DFT (r2SCAN) predicts that Ac2AuPd2 (space group Cmmm, #65) has an average atomic basin volume of actinium from Bader analysis of 25.6 Å^3, an average atomic basin volume of palladium from Bader analysis of 23.5 Å^3 and an average atomic basin volume of gold from Bader analysis of 32.0 Å^3. DFT (r2SCAN) predicts that AgIr2Y3 (space group P4/mmm, #123) has an ε″ (interband, 3 eV) of 8.0 and an ε″ (interband, 5 eV) of 11.